Calculated properties

CoSi2 (Fm-3m), helium trapped by the silicon vacancy, 7 Si and 6 Co around the helium atom; r2SCAN meta-GGA; shortest helium-silicon distance: 2.35 Å; shortest helium-cobalt distance: 2.57 Å; distance from He to the nearest ideal Si lattice site (vacant): 2.22 Å